When gaseous ScEt3⁻ (doublet, rearranged, anion of: triethylscandium) is calculated with ωB97X-D3(BJ), the q_Hirshfeld(Sc) is 0.13 e and the integrated spin density on the Sc atom (Hirshfeld partitioning) is 0.89. We ran harmonic transition-state theory on RPBE//rev-vdW-DF2 on the decomposition of surface-bound CH3CH2I to surface-bound C2H5 and I on Rh(111) with 9.9 coadsorbed CO per nm² (1.01 nm² cell) (remark: any barrier to entering the layer is left out) and found that its common logarithm of the reaction probability per surface collision from the gas phase at 300 °C, layer blocking not included is -23.1. We ran r²SCAN on an In atom (with a share of the trapped electrons; neighbours O at 2.14, 2.26, 2.31 and 2.35 Å; nearest metal In at 3.37 Å; 4.13 Å from the defect) at interstitial H (charge -1; as a hydroxyl; nearest metals Zn at 2.3 Å, In at 2.6 Å, In at 2.6 Å, Zn at 2.9 Å and In at 3.0 Å) in a-In–Ga–Zn–O with cation ratio In:Ga:Zn = 4:1:1 (remark: such values missed their lab check, which had only other elements; a learned potential made the glass; it may ionize in a larger cell; metals trap two of the electrons, and in HSE06 such forms are almost never as stable as charge +1) and found that its C_Q (e²qQ/h) of ¹¹⁵In is -168 MHz and its EFG tensor asymmetry is 0.41. We ran HSE06 on r2SCAN+rVV10 geometries on antipolar Pbca-Hf0.5Zr0.5O2 with 3.12% of the host cations replaced by zinc and 1.56% of the oxygen sites left vacant to compensate (clamped to the polar phase's (001) plane at +2% biaxial strain, in its own lowest orientation, one quasi-random Zr16Hf15ZnO63 cell) (remark: not checked against measurements) and found that its energy relative to the polar orthorhombic Pca2_1 film is -10.3 meV per formula unit. When the reaction O-AlEt2* + OH → O-AlEt(CH2CH2)* + H2O (hydrogen abstraction by a radical; following O-H* + AlEt3 → O-AlEt2* + C2H6; the grafted Al is bonded to one O and one OH of the surface) on (101)-oriented alpha-cristobalite SiO2 with a silanol number of 4.9 OH/nm2 (all single silanols) (1.63 nm² cell) is calculated with RPBE//r2SCAN+rVV10 (remark: not checked against measurements; no saddle was found), the overall activation energy (maximum energy increase from any state to any later state, including desorption) is 0.23 eV. We ran r2SCAN+rVV10 on adsorption structure of HBr on bare, non-hydroxylated m-ZrO2(001) (coverage 0.93 per nm², reacted: split into Br (on Zr) and H (on O), 1 Br-H bond opened) (remark: the surface is metastable, as it has a lower form) and found that its nonlocal dispersion component of E_ads is -0.22 eV. When the reaction Ga(C2H5)3(g) → Ga(C2H5)2* + C2H5* (dissociative adsorption) at two atoms of one trimer (bare As and bare As) on clean GaAs(111)B(2×2) slab (1.66 nm² cell) is calculated with r2SCAN+rVV10 (remark: not checked against measurements), the reactant adsorption energy (negative if bound) is -0.79 eV and the reaction energy for the lowest-energy site found, from separated reactants to product is -1.31 eV. When a Cl atom (in ClMoO2; bonded to Mo, and to Y of the surface) of reacted MoO2Cl2 (split into ClMoO2 (on O and Y) and Cl (on Y)) on hydroxylated bixbyite Y2O3(111) surface with 3.1 bridging OH groups per nm² (coverage 0.52 per nm²) is calculated with PBEsol ΔSCF on r2SCAN+rVV10 geometries (remark: not checked against measurements; other products may be lower), the Cl 2p3/2 BE shift (reference: Cl attached to Mo in MoO2Cl2 vapor) is -3.92 eV. When a pair made of a N substitutional on O and a Ti substitutional on Hf in HZO (Pc) (polar orthorhombic phase, Hf and Zr in alternate (001) planes, charge 0, spin 1/2, on the O site with 2 Hf and 1 Zr at a mean 2.11 Å, about C1 symmetry, nucleus: Ti with 1 N at 1.94 Å and 6 O at 2.02 to 2.32 Å, part of the defect, 1.94 Å from the atom with the most spin) is calculated with HSE06 (remark: this charge is never the stable one), the Voronoi spin population of the atom is -0.018 electrons, the PAW-sphere s spin population of the atom is -0.002 electrons, the p contribution to the site's PAW-sphere spin magnetisation is -0.002 electrons and the d-projected spin magnetization within the atom's PAW sphere is -0.021 electrons. We ran r²SCAN on diffusion of interstitial Ni in trimolybdenum silicide (Pm-3n) (remark: not checked against measurements) and found that its 3D migration barrier is 0.52 eV and its transition-state solution energy of Ni, highest saddle, vs. elemental bulk Ni is 5.24 eV. We ran r²SCAN on diffusion of interstitial Ir in tungsten mononitride (Pm-3m) and found that its net Bader charge of the Ir atom in the transition state is 0.45 e, its Ir magnetic moment at the saddle point is 0 μB, its defect relaxation volume in the saddle-point configuration is 14.2 Å^3, its d_min(Ir-N) at the TS is 2.07 Å and its d_min(Ir-W) at the TS is 2.69 Å. We ran CCSD(T)//ωB97X-D3(BJ) on the gas-phase dissociative electron attachment e⁻ + La(SiMe3)Cl2 → La(SiMe3)Cl + Cl⁻ (remark: not checked against measurements) and found that its thermodynamic threshold (T = 0 K) is 1.96 eV.